Simulation summary

With r²SCAN, we obtain for a Zn atom (bonded to 4 O; 3.78 Å from the defect) at interstitial H (charge -1; as H on metal; nearest metals Zn at 1.6 Å, Ga at 2.9 Å, In at 3.0 Å, Zn at 3.0 Å and In at 3.5 Å) in amorphous phase of In-Ga-Zn-O with 2:1:2 cation stoichiometry (remark: such values missed their lab check; a learned potential made the glass; usually not the lowest form at this charge) a ⁶⁷Zn quadrupole coupling C_Q (eQV_zz/h) of -20.4 MHz and an EFG tensor asymmetry of 0.29.